Q: What does r²SCAN-D4/SMD//B3LYP-D4 give for the aqueous Si(SiH3)3–F + H2O reaction (Si–F cleavage, cluster model of Si following a halogen etch) (no further explicit waters, etchant at 1 mol/L, direct path with no adduct) (remark: this method missed its lab check)?
A: The Gibbs energy barrier at 25 °C (largest rise from the reactants or any minimum reached first) is 126.6 kJ/mol and the log10 of the Eyring rate per bond in s⁻¹ (25 °C, in pure water) is -9.4.

Q: What does DLPNO-CCSD(T)/CBS//B3LYP-D4 plus ωB97M-V/SMD solvation give for cleavage of the Si–C bond in Si(OH)3-CH3, a molecular model of low-k organosilicate glass, by the HF2⁻ ion in water (4 additional explicit water molecules, 1 M etchant, associative mechanism) (remark: this method missed its lab check)?
A: The Gibbs energy barrier at 25 °C (largest rise from the reactants or any minimum reached first) is 159.6 kJ/mol and the log10 of the Eyring rate per bond in s⁻¹ (25 °C, 1 mol/L of etchant) is -15.2.

Task: estimate the PBE0-D3(BJ)/SMD//B3LYP-D4 result for the aqueous cleavage of the Ge-Si bond of GeH(SiH3)(OH)-SiH3 (a cluster model of SiGe) by NH2O⁻ (3 further explicit waters, etchant at 1 mol/L, direct path with no adduct) (remark: this method missed its lab check; ωB97M-V's barriers for Ge and SiGe are far above those from measured etch rates).
Answer: Gibbs energy barrier at 25 °C (largest rise from the reactants or any minimum reached first) 90.7 kJ/mol and log10 of the Eyring rate per bond in s⁻¹ (25 °C, 1 mol/L of etchant) -3.1

Task: estimate the LC-ωPBE-D3(BJ)/SMD//B3LYP-D4 result for aqueous OH⁻ etching of the Si-O bond of Si(OH)3-OH (6 additional explicit water molecules, 1 M etchant, associative mechanism) (remark: this method missed its lab check).
Answer: Gibbs energy barrier at 25 °C (largest rise from the reactants or any minimum reached first) 59.4 kJ/mol and log10 of the Eyring rate per bond in s⁻¹ (25 °C, 1 mol/L of etchant) 2.4

Q: What does ωB97M-V/C-PCM//B3LYP-D4 give for Si–Si acid hydrolysis of Si(SiH3)3-SiH3 (silicon cluster model, aqueous, with H3O⁺) (extra explicit waters: 3, etchant: 1 M, mechanism: direct (no adduct), path: alternative to the lowest found) (remark: this method missed its lab check; probably too high, as the hydronium must stay beside the bond)?
A: The Gibbs energy barrier at 25 °C (largest rise from the reactants or any minimum reached first) is 233.5 kJ/mol.

Task: estimate the ωB97M-V/SMD//B3LYP-D4 result for the aqueous cleavage of the Si-N bond of Si(NHSiH3)3-NH2 (a cluster model of silicon nitride) by water (helped by H2PO4⁻) (3 further explicit waters, etchant at 1 mol/L, associative path) (remark: this method missed its lab check; another of the molecules may react from a side branch more easily; ωB97M-V's Si-N barriers are far below those from measured etch rates).
Answer: Gibbs energy barrier at 25 °C (largest rise from the reactants or any minimum reached first) 47.0 kJ/mol and log10 of the Eyring rate per bond in s⁻¹ (25 °C, 1 mol/L of etchant) 4.6

Task: estimate the r²SCAN-D4/SMD//B3LYP-D4 result for the aqueous cleavage of the Ge-Ge bond of Ge(OH)3-GeH3 (a cluster model of germanium) by HF2⁻ with NH4⁺ (3 further explicit waters, etchant at 1 mol/L, its parts already together, associative path) (remark: this method missed its lab check; ωB97M-V's barriers for Ge and SiGe are far above those from measured etch rates).
Answer: Gibbs energy barrier at 25 °C (largest rise from the reactants or any minimum reached first) 139.7 kJ/mol and log10 of the Eyring rate per bond in s⁻¹ (25 °C, 1 mol/L of preassociated etchant) -11.7

Task: estimate the ωB97M-V/SMD//B3LYP-D4 result for Ga–O bond scission in Ga(OH)2(H2O)–OZn(OH)(H2O)2 (cluster model of In-, Ga-, Zn- or Sn-based oxides like IGZO or ITO) by H3PO4 in water (alternative path (not the lowest found) with the incoming ligand adding to the metal first, 3 extra explicit waters, 1 M etchant) (remark: this method missed its lab check; the metal has fewer neighbors than in many solids, so may react far more easily than its film; the metal may hold too few waters; ωB97M-V's barriers on metals are below measured ones; forms with a further bridge, which can be much lower, were left out).
Answer: Gibbs energy barrier at 25 °C (largest rise from the reactants or any minimum reached first) 52.4 kJ/mol

Task: estimate the PBE0-D3(BJ)/SMD//B3LYP-D4 result for cleavage of the Si–O bond in Si(CH3)(OH)2-OSiH3, a molecular model of low-k organosilicate glass, by the HF2⁻ ion in water (no additional explicit waters, 1 M etchant, associative pathway) (remark: this method missed its lab check; with so few waters the barrier may be far off).
Answer: Gibbs energy barrier at 25 °C (largest rise from the reactants or any minimum reached first) 52.4 kJ/mol and log10 of the Eyring rate per bond in s⁻¹ (25 °C, 1 mol/L of etchant) 3.6

Task: estimate the r²SCAN-D4/SMD//B3LYP-D4 result for the HF-assisted oxidation by H2O2 in water of the Si-Ge bond in a SiH(GeH3)(OH)-GeH3 cluster representing SiGe (3 more explicit waters, c(etchant) = 1 mol/L, etchant preassembled, oxidation in multiple steps) (remark: this method missed its lab check; ωB97M-V's barriers for Ge and SiGe are far above those from measured etch rates).
Answer: Gibbs energy barrier at 25 °C (largest rise from the reactants or any minimum reached first) 57.8 kJ/mol and log10 of the Eyring rate per bond in s⁻¹ (25 °C, 1 mol/L of preassociated etchant) 2.7

Q: What does LC-ωPBE-D3(BJ)/SMD//B3LYP-D4 give for HF2⁻ attack on a Si(OH)2F-OSi(OH)3 cluster representing SiO2 with Si–O bond rupture in aqueous medium (plus 2 explicit H2O, etchant conc. 1 M, proceeding associatively on a path other than the lowest found) (remark: this method missed its lab check)?
A: The Gibbs energy barrier at 25 °C (largest rise from the reactants or any minimum reached first) is 48.6 kJ/mol.

Q: What does ωB97M-V/C-PCM//B3LYP-D4 give for the reaction of H3O⁺(aq) with the low-k SiOCH model cluster Si(OH)3-CH3 that hydrolyzes the Si–C bond (extra explicit waters: 6, etchant: 1 M, mechanism: direct (no adduct), path: alternative to the lowest found) (remark: this method missed its lab check; probably too high, as the hydronium must stay beside the bond)?
A: The Gibbs energy barrier at 25 °C (largest rise from the reactants or any minimum reached first) is 179.4 kJ/mol.